Computed values

the gas-phase protolysis NbF2I3 + HI → NbFI4 + HF | transition-state theory with Eckart tunneling on CCSD(T)//ωB97X-D3(BJ) (remark: the same calculation in ωB97M-V missed its lab check on rates; its basis overbinds saddles with such heavy atoms, so the barrier is probably too low) | decadic logarithm of the reaction rate constant in cm³ per molecule per second at 100 °C in the high-pressure limit -20.4 | decadic logarithm of the reaction rate constant in cm³ per molecule per second at 200 °C in the high-pressure limit -19.0 | decadic logarithm of the reaction rate constant in cm³ per molecule per second at 300 °C in the high-pressure limit -18.0 | decadic logarithm of the reaction rate constant in cm³ per molecule per second at 400 °C in the high-pressure limit -17.3
the first transition state in the aqueous cleavage of the Si-N bond of Si(OSi(OH)3)(OH)2-NHSiH3 (a cluster model of nitride with silica on it) by H2PO4⁻, 3 further explicit waters, etchant at 1 mol/L, associative path; at this point: Si-O forms | ωB97M-V/SMD//B3LYP-D4 | Wiberg bond order between the central Si and the leaving N 0.50 | central Si atomic charge (IAO) 1.88 e | IAO partial charge of the leaving nitrogen atom -0.94 e | Si-O Wiberg bond order (forming bond) 0.15
wurtzite AlN with O on 6.25% of the anion sites and compensating vacancies on 2.08% of the cation sites, (0001) film at -2% biaxial strain, Al47N45O3 cell, lowest unconstrained path found for polarization reversal in 48 formula units | r2SCAN meta-GGA (remark: not checked against measurements) | ferroelectric switching barrier 87.4 meV per formula unit
SrTiO₃–SrHfO₃ perovskite superlattice with (110) orientation, 3/1 stacking of cation planes, fully relaxed cell, P21 symmetry, pseudocubic setting a ≤ b | DFT (PBEsol) (remark: not checked against measurements) | unit cell parameter a 3.913 Å | b lattice parameter 3.956 Å | c-axis length 3.968 Å | V_cell/Z 61.42 Å3 | average bond angle at anions shared by neighboring octahedra 166.3 degrees | maximum deviation from 90° of the angles between lattice vectors 0.1 degrees
LiF(100) surface, ligand transfer F* + CH3OH → OCH3* + HF, which hands OCH3 to a top Li atom (originally bonded to 5 F), lateral cell area of 1.18 nm² | r2SCAN+rVV10 (remark: this method missed its lab check on barriers; a higher saddle may lie on the way; a lower path may exist; the saddle may be that of another motion) | activation barrier relative to the adsorbed state 1.82 eV | apparent activation barrier relative to the separated reactants 1.38 eV | activation energy of the reverse reaction, measured from the adsorbed products 0.85 eV
gaseous BeH2, name: beryllium dihydride | G0W0@ωB97X-D3(BJ)//ωB97X-D3(BJ) | ionization energy of occupied level 1, counted from the highest, degenerate levels grouped 12.0 eV
GaSb (F-43m) with Te on 6.25% of the Sb sites (1.1×10²¹ cm⁻³), periodic array of neutral dopants, at the undoped r2SCAN+rVV10 lattice, no spin-orbit coupling | TASK on r2SCAN geometries (remark: the same calculation in HSE06 missed its lab check) | calculated band-gap change ΔEg for jellium electron doping of the pure host to the same carrier concentration -0.013 eV
Ge–N bond breaking by OH⁻(aq) in the GeF₃-NH₂ cluster model of an oxidized Ge nitride surface, 3 extra explicit H2O, [etchant] = 1 M, associative pathway | DLPNO-CCSD(T)/CBS//B3LYP-D4 plus ωB97M-V/SMD solvation (remark: this method missed its lab check) | largest free energy barrier at 25 °C measured from the reactants or any preceding minimum 45.8 kJ mol⁻¹ | common logarithm of the transition-state theory (TST) rate per bond per second in 1 molar etchant at 25 °C 4.8
V_O–H complex near the a-Al₂O₃/β-Ga₂O₃(2̄01) interface, a-Al₂O₃ side of interface 1, d = 3.1 Å | r2SCAN meta-GGA (remark: one site in one model; a lower structure may be missing; not checked against measurements) | binding energy (positive if bound) relative to interstitial H 5.3 Å into the amorphous Al2O3 (Fermi level at the CBM of β-Ga2O3) 0.39 eV
(100) germanium with a 2×1 dimer reconstruction and every dimer atom singly H-terminated, etch step (*Ge)2(*GeH)GeF + H2O(g) → (*Ge)2GeF(OH) + *GeH2 (H2O breaking the Ge-Ge dimer bond), periodic slab with a lateral area of 1.28 nm² | transition-state theory on HSE06-D3(BJ)//r2SCAN+rVV10 (remark: r2SCAN+rVV10 missed its lab check on barriers) | common logarithm of the rate coefficient in s⁻¹ for crossing the barrier from the adsorbed state at 25 °C -8.6 | common logarithm of the rate coefficient in s⁻¹ for crossing the barrier from the adsorbed state at 250 °C -0.1 | common logarithm of the rate coefficient in s⁻¹ for crossing the barrier from the adsorbed state at 600 °C 4.3
otherwise clean Si0.5Ge0.5(001)-2×1, strained to the lattice of Si (−2.0%), reaction SbH* → Sb* + H* (decomposition of an adsorbed fragment; the group's H moves to a surface Ge atom that is bonded to its site) bridging neighbouring atoms of two dimers in one row (Si and Si), 2.36 nm² cell | transition-state theory on rev-vdW-DF2//r2SCAN+rVV10 (remark: r2SCAN+rVV10 missed its lab check on barriers; one random arrangement of the alloy; the reference surface relaxed to a lower form) | lg(k/s⁻¹) at 400 °C 8.7 | lg(k/s⁻¹) at 600 °C 9.6 | lg(k/s⁻¹) at 800 °C 10.2 | lg(k/s⁻¹) at 1000 °C 10.6
antiferrodistortive strontium titanate, Mg_Ti–V_O complex, charge: +1 e, spin: 1/2, site: O (coordination 4 Sr + 2 Ti, d_avg = 2.49 Å), approx. symmetry: C1 | PBEsol on HSE06 geometries (remark: this charge is never the stable one; some of the distortion may be the host's own) | total spin population on the Mg atoms 0.00 electrons | total spin population on the O atoms 1.07 electrons | total spin population on the Sr atoms -0.01 electrons | total spin population on the Ti atoms -0.06 electrons
CuI (space group F-43m), in shear on (111) along [1-10], other stresses relaxed | DFT (PBEsol) | Cauchy shear stress τ under 21% shear deformation 2.19 GPa | Cauchy shear stress τ under 24.5% shear deformation 2.40 GPa | Cauchy shear stress τ under 28% shear deformation 2.57 GPa | Cauchy shear stress τ under 31.5% shear deformation 2.68 GPa | Cauchy shear stress τ under 35% shear deformation 2.75 GPa | Cauchy shear stress τ under 38.5% shear deformation 2.78 GPa
dimerized Si(100) slab (2×1 reconstruction, one terminal H per dimer atom), band of the rock of CH3 bonded to N (mixed with the antisymmetric N-C stretch of CH3 bonded to N; the 3rd highest in wavenumber of 3 such; 2 modes per cell) at the reacting site after the step Si-H* + Mo(NtBu)2(NMe2)2 → Si-Mo(NtBu)2(NMe2)* + HNMe2, lateral cell size 1.2 nm² | DFT (PBEsol) (remark: not checked against measurements; the product may have lower forms; rough, from few k-points) | integrated IR absorption intensity per cell, summed over both in-plane polarisations 4.9 km/mol
the aqueous cleavage of the Al-P bond of Al(OH)2(H2O)-PH2 (a cluster model of AlP) by HF, 3 further explicit waters, etchant at 1 mol/L, a path on which the metal first binds the new group | ωB97M-V/C-PCM//B3LYP-D4 (remark: this method missed its lab check; includes the metal's uptake of water; the metal may hold too few waters) | ΔG(separated reactants → reactant complex) at 25 °C -24.4 kJ mol⁻¹ | Gibbs free energy of the first transition state (Al-F bond formation and 3 H transfers) relative to the separated reactants at 25 °C 8.5 kJ mol⁻¹ | Gibbs energy change at 25 °C from the separated reactants to the first intermediate (bond uncleaved, metal bearing a new group other than water) -60.1 kJ mol⁻¹ | Gibbs free energy of the second transition state (H transfer) relative to the separated reactants at 25 °C -18.8 kJ mol⁻¹ | free energy of intermediate 2, with the bond unbroken and a new non-aqua ligand on the metal centre, relative to the isolated reactants at 25 °C -107.3 kJ mol⁻¹ | G(product complex) − G(separated reactants) at 25 °C -131.6 kJ mol⁻¹
alpha-alumina, Si_Al–Zn_Al complex, charge +1, spin 1/2, about C1 symmetry, nucleus: O with 3 Al at 1.87 to 1.94 Å and 1 Zn at 2.06 Å, 2.56 Å from the atom with the most spin | r2SCAN on HSE06 geometries | eQV_zz/h at the ¹⁷O nucleus -3.22 MHz | N↑ − N↓ in the atom's Voronoi cell 0.175 electrons